crystal; symmetry; theory; calculated energy gap [eV]
Ga2Al3; C2/m; DFT-PBEsol; 0.00